First-principles data

Crystal, Symmetry, System, Theory, Remark, Energy relative to the P4/mmm order [meV/atom]
HfInZr6, Amm2, -, HSE06, doubtful: it includes the strain energy of another functional's geometry, 11.59
AlCo3Ga2, I4/mmm, I4/mmm order with 56% unlike pairs, SevenNet-0 (machine-learned potential), -, 0.458
Fe3AlSiGe, P4/nmm, -, AM05, doubtful: it includes the strain energy of another functional's geometry, -0.998
InGaAs2, Imma, -, HSE06, doubtful: it includes the strain energy of another functional's geometry, -15.53
AgGa6Sn, Amm2, -, PBEsol, "doubtful: the cells may differ in a second way, such as a distortion that only some of them made, so their differences needn't come from the stated change", 2.475
ordered SrTe0.25Se0.75, I4/mmm, -, LDA, doubtful: it includes the strain energy of another functional's geometry, 2.307
Sc4Ru3Pd, Cmmm, -, PBEsol, doubtful, -8.827
Ag2AlLaPb, I4mm, I4mm order with 100% unlike pairs, PET-MAD-S 1.6 (machine-learned potential), -, -15.94
AgHfPt6, Amm2, -, mBEEF, doubtful: it includes the strain energy of another functional's geometry, 10.35
ScAu6Zn, Cm, -, HSE06, doubtful: it includes the strain energy of another functional's geometry, 0.695
IrRu2Ti3, I4/mmm, I4/mmm order with 56% unlike pairs, rSCAN, doubtful: it includes the strain energy of another functional's geometry, -4.943
Co2In3Ni, I4/mmm, I4/mmm order with 56% unlike pairs, MACE-MPA-0 (machine-learned potential), -, 1.742
Al4Cu2NiPt, Fmm2, -, LDA, doubtful: it includes the strain energy of another functional's geometry, -11.09
ordered PbSe0.5Te0.5, Fd-3m, -, MACE-MPA-0 (machine-learned potential), -, -29.82
Cr2CuPt9, I4/mmm, I4/mmm order with 56% unlike pairs, MACE-MPA-0 (machine-learned potential), -, -0.426
Cu3IrSc4, I4/mmm, I4/mmm order with 50% unlike pairs, HISS, doubtful: it includes the strain energy of another functional's geometry, -4.398
GaMgPd4Zn2, Amm2, -, BEEF-vdW, doubtful: it includes the strain energy of another functional's geometry, 2.382
NbPt6Zn, Cmmm, -, MS-B86bl, doubtful: it includes the strain energy of another functional's geometry, 21.24
Al4CuIr3, I4/mmm, I4/mmm order with 42% unlike pairs, PBEsol, doubtful, 6.888
Sc3HfAg4, I4/mmm, I4/mmm order with 50% unlike pairs, TM, doubtful: it includes the strain energy of another functional's geometry, 6.630
Ca2In9La, I4/mmm, I4/mmm order with 67% unlike pairs, HSE06, doubtful: it includes the strain energy of another functional's geometry, 4.146
Co2RhSc3, I4/mmm, I4/mmm order with 56% unlike pairs, rMS-RPBEl, doubtful: it includes the strain energy of another functional's geometry, -12.79
AlNi9Sn2, I4/mmm, I4/mmm order with 67% unlike pairs, r2SCAN, "doubtful: the cells may be in different spin or electronic states, so their differences needn't come from the stated change", 5.506
Ni3RuY4, I4/mmm, I4/mmm order with 42% unlike pairs, HSE06, doubtful: it includes the strain energy of another functional's geometry, 13.66